Calculated properties

## ClF6Na (C2/m, No. 12)
r2SCAN meta-GGA results
E_hull: 51 meV/atom
cohesion energy: 2.14 eV/atom
mass per unit volume: 2.45 g/cm³

## vanadium palladium germanide (V12PdGe3) (Pmmm, No. 47)
r2SCAN meta-GGA results
N(EF): 1.11 per eV per atom

## nickel(III) sulfide (R-3c, No. 167)
HSE06 hybrid DFT results
largest absolute integrated magnetization in any Ni atomic sphere: 1.06 μB

## LiAgRhCl6 (P-31c)
r2SCAN meta-GGA results
maximum ρλ over the transport axes: 108 ×10⁻¹⁶ Ω m²
transport spin polarisation: -94 %